Simulation summary

compound & space group & system & theory & result \\
\hline
Ca2V3O8 & C2/m & - & r2SCAN+rVV10 & G 57 GPa; Young's modulus E 149 GPa \\
Mg3HgS4 & P-43m & - & r2SCAN+rVV10 & G 19 GPa; Young's modulus E 50 GPa \\
Zn3(AsO4)2 & P2_1/c & - & r2SCAN+rVV10 & calculated bandgap 3.00 eV \\
MnPdSb6 & C2/m & - & r2SCAN meta-GGA & elongation ratio of the Wulff shape 1.01; flatness of the Wulff polyhedron 1.005; relative area of the most exposed facet family in the Wulff construction 14 %; area-averaged γ of the equilibrium crystal shape (ECS) 0.58 J m-2; E_form (5 nm NP) -0.044 eV per atom; Wulff shape sphericity Ψ 0.95 \\
RbNaO & P4/nmm & - & HSE06 hybrid DFT & calculated bandgap 3.68 eV \\
AgCu4Hg8Ga3S16 & I-4 & - & r2SCAN meta-GGA & bulk modulus B_0 67 GPa \\
Hf15Ti16NiAl16 & P-3m1 & spin polarization neglected & r2SCAN meta-GGA & volume 17.9 Å³/atom \\
Ti24CN15 & R3 & spin polarization neglected & r2SCAN meta-GGA & ΔE_f -1.57 eV per atom \\